First-principles data

With DD-r2SCAN, we obtain for a nitrogen atom occupying an oxygen lattice site (N_{O}) in baddeleyite-type hafnia (O site surrounded by 3 Hf atoms averaging 2.08 Å away, m_tot(q = +4) = 1 μB, m_tot(q = +3) = 0 μB, q = +4 not in its ground-state configuration) (remark: it has rearranged away from the named sites; one charge is never the lowest (negative U); the host also self-traps holes; from an extrapolated curve; such barriers missed their lab check, and real ones can be far lower) a classical capture barrier from the configuration-coordinate curves (hole capture at charge +3) of 0.01 eV.
With r2SCAN-D4/SMD//B3LYP-D4 with 12 explicit outer waters, we obtain for the ionization of [Ga(C2H7O7P2)(H2O)4]²⁺ in water to H⁺ and the conjugate base [Ga(C2H6O7P2)(H2O)4]⁺ (ligand, in any protonation state: 1-hydroxyethane-1,1-diphosphonate) (remark: the same calculation in ωB97M-V/SMD missed its lab check; the method's mean absolute error on like measurements is 2.6 log units) a pKa at 25 °C of -2.7.
Calculations on a surface Ru atom (bonded to 6 Al and 4 Ru, and to Cl of the adsorbate; level with the adsorbate-free surface's top heavy atom; one of 2 alike) beside reacted NbCl5 (split into Cl3Nb (on Al and Ru) and 2 × Cl (on Al and Ru)) on bare RuAl(110) (coverage 1.00 per nm²) with PBEsol ΔSCF on r2SCAN+rVV10 geometries (remark: its lab check passed, but had no case like this; its calibration, in a metal, may not carry over; other products may be lower) yield a core-level Ru 3d5/2 binding energy (from the Fermi level, calibrated to one measured line) of 278.69 eV.
Calculations on a C atom (bonded to 3 H and Si; one of 8 alike) of gaseous octamethylcyclotetrasiloxane (OMCTS) (isolated molecule) with r2SCAN ΔSCF on r2SCAN+rVV10 geometries yield a core-level C 1s binding energy (from the vacuum level, calibrated to one measured line) of 289.77 eV, a core-level C 1s binding-energy shift (relative to C bonded to 4 H in gaseous CH4) of -1.07 eV, an initial-state part of the C 1s shift (relative to C bonded to 4 H in gaseous CH4) of -0.19 eV and a final-state (screening) part of the C 1s shift (relative to C bonded to 4 H in gaseous CH4) of -0.88 eV.
Calculations on the gas-phase reaction GaMe2(NEtMe) → GaHMe2 + MeN=CHMe with ωB97M-V//PBE0-D3(BJ) (remark: not checked against measurements) yield a reaction enthalpy at 298 K of 121.2 kJ/mol, a Gibbs energy of reaction at 298 K and 1 bar of 71 kJ/mol, a Gibbs energy of reaction at 500 K and 1 bar of 36 kJ/mol and a Gibbs energy of reaction at 700 K and 1 bar of 0.0 kJ/mol.
Calculations on the gas-phase dissociation Ru(Me-amd)(CO)⁻ → Ru(Me-amd)⁻ + CO (Me-amd: N,N'-dimethylacetamidinato) with ωB97M-V//ωB97X-D3(BJ) (remark: not checked against measurements; far from the other functionals) yield a dissociation energy at 0 K of 2.80 eV.
Calculations on N on O's site in amorphous In-Ga-Zn oxide (In:Ga:Zn = 5:1:6) (mean over sites) with r2SCAN meta-GGA (remark: a learned potential made the glass; not checked against measurements, and a related check on crystals missed; a single hole may be bound too weakly) yield a transition level below conduction band (+1/0) of 0.44 eV, a transition level below conduction band (0/-1) of 0.19 eV, a transition level above valence band (+1/0) of 0.62 eV and a transition level above valence band (0/-1) of 0.87 eV.
Calculations on Sc3RhC4 (space group Immm, #71) (crystal structure from r²SCAN, cell edges a, b, c in order of increasing length) with r2SCAN+SOC + Boltzmann transport with a constant mean free path (remark: the same calculation in r2SCAN missed its lab check; the lattice has imaginary phonons at 295 K in one or more functionals; a component's sign depends on the scattering that is assumed; so anisotropic that a polycrystal's value can lie far from the mean) yield an ordinary weak-field Hall coefficient at 295 K (negative if electron-like) (field along a) of -3.41 ×10⁻¹⁰ m³/C, an ordinary weak-field Hall coefficient at 295 K (negative if electron-like) (field along b) of 6.69 ×10⁻¹⁰ m³/C, an ordinary weak-field Hall coefficient at 295 K (negative if electron-like) (field along c) of 3.06 ×10⁻¹⁰ m³/C and an ordinary weak-field Hall coefficient at 295 K (negative if electron-like) (averaged over directions) of 2.11 ×10⁻¹⁰ m³/C.